With r2SCAN, we obtain for a defect pair of a substitutional N dopant and a substitutional Si dopant in diamond-cubic Ge (at the measured lattice, charge +1, C3v symmetry, local vibrational mode: the 4th highest of 4, shared by the defect's N and Si) a squared amplitude of the normalised mass-weighted eigenvector on a Ge atom 2.48 Å from the defect Si, 3rd largest of 3 such values of 0.04, a squared amplitude of the normalised mass-weighted eigenvector on a Ge atom 2.20 Å from the defect N, 3rd largest of 3 such values of 0.04 and a tilt of the defect Si atom's oscillation direction away from ⟨111⟩ of 3 deg.

With r2SCAN, we obtain for a defect pair of C incorporated on the O sublattice and C incorporated on the O sublattice in m-ZrO2 (charge +4, at a 3-fold site of O, C1 symmetry, local vibrational mode: the highest of 3, shared by the defect's C and C) a proportion of the vibrational mode's kinetic energy carried by the other atom of the defect's C pair of 0.53 and a mode kinetic energy fraction on one of the two defect C atoms of 0.46.

Calculations on a defect pair of C incorporated on the Si sublattice and an interstitial Na atom in alpha-quartz SiO2 (charge 0, C1 symmetry, local vibrational mode: the 2nd highest of 2, in a phonon gap) with r2SCAN (remark: may lie within the host's longitudinal optical band) yield a fraction of the mode's kinetic energy on a nearby Si atom (3rd largest contribution among 3 such atoms) of 0.06 and an angle between the c axis and the displacement of the defect C atom of 59 deg.

With r2SCAN, we obtain for a defect pair of Fe incorporated on the Ga sublattice and P incorporated on the N sublattice in wurtzite GaN (charge +1, C3v symmetry, local vibrational mode: the 2nd highest of 2, 2-fold degenerate, in a phonon gap) a proportion of the vibrational mode's kinetic energy localised on the phosphorus of the defect of 0.74, a kinetic energy distribution (KED) fraction for one gallium atom 2.26 Å from the defect's phosphorus of 0.08, a kinetic energy fraction of the mode localized on the larger contributor of the 2 Ga neighbors at 2.25 Å from the defect P of 0.08 and a mode KE fraction on one Ga at 2.25 Å from defect P (lower of 2 values) of 0.07.

Calculations on C incorporated on the Al sublattice in α-Al2O3 (R-3c) (charge +3, C1 but nearly C3 symmetry, local vibrational mode: the 3rd highest of 3, mostly of atoms other than the defect's C) with r2SCAN yield a fraction of the mode's kinetic energy on an O atom 1.30 Å from the defect's C (largest fraction among 3 such atoms) of 0.34, a kinetic energy distribution (KED) fraction for the 2nd most contributing of 3 O atoms located 1.30 Å from the defect C of 0.33 and a KE(O)/KE(mode) for O at 1.30 Å from defect C (3rd highest ratio of 3 such atoms) of 0.33.

Calculations on a defect pair of C incorporated on the N sublattice and C incorporated on the Si sublattice in beta-Si3N4 (P63/m) (charge +1, C1 symmetry, local vibrational mode: the 2nd highest of 4, in a phonon gap) with r2SCAN (remark: the structure may be metastable in r2SCAN) yield a mode KE fraction on one nearby N of 0.03.

With r2SCAN, we obtain for Bi on Si's site next to C on Si's site in diamond cubic Si (Fd-3m) (charge +1, C3v symmetry, local vibrational mode: the only one, 2-fold degenerate) a proportion of the vibrational mode's kinetic energy localised on the carbon of the defect of 0.81, a maximum kinetic energy distribution (KED) fraction among the 3 silicon atoms 1.99 Å from the defect's carbon of 0.06, a kinetic energy fraction of the mode localized on the 2nd largest contributor of the 3 Si neighbors at 1.99 Å from the defect C of 0.06 and a squared amplitude of the normalised mass-weighted eigenvector on a Si atom 1.99 Å from the defect C, 3rd largest of 3 such values of 0.06.

Calculations on a defect pair of In incorporated on the Hf sublattice and Si incorporated on the Hf sublattice in monoclinic HfO2 (charge -1, C1 symmetry, local vibrational mode: the highest of 2, mainly a stretch of O-Si) with r2SCAN yield a fraction of the mode's kinetic energy on one O atom 1.63 Å from the defect Si atom of 0.74, a proportion of the vibrational mode's kinetic energy localised on the silicon of the defect of 0.18 and a fraction of the mode's kinetic energy on one O atom 1.70 Å from the defect Si atom of 0.03.